Calculated properties

crystal	space group	case	method	result
Zr3ON	R-3, #148	-	r2SCAN meta-GGA	bulk modulus K 195 GPa
Al2Cu2Te3S	C2, #5	-	an optimally tuned hybrid with spin-orbit coupling	theoretical bandgap 2.31 eV
LiGeSbO5	Cc	-	r2SCAN+rVV10	theoretical density 4.89 g/cm^3; energy relative to the most stable decomposition products 36 meV per atom; cohesion energy 4.71 eV/atom
CaPt3	Pm-3m	(110) surface	r2SCAN meta-GGA	E_vac − E_F 4.09 eV